hybrid DFT (HSE06) predicts that a S substitutional on O adjacent to a Sc substitutional on Hf in monoclinic HfO2 (remark: the host may rearrange around S_O–Sc_Hf(+7); S_O–Sc_Hf(+7) may not be converged; a level of S_O–Sc_Hf may be missing) has a net spin moment (charge +7) of 0 μB.